DFT results

Y₂Cu₂Sn₂Se₅S (space group P1) was studied in optB88-vdW (remark: doubtful: it includes the strain energy of another functional's geometry), where its ΔH_mix relative to YCuSnS₃ (Ama2) and YCuSnSe₃ (Ama2) equals 1.875 meV atom⁻¹.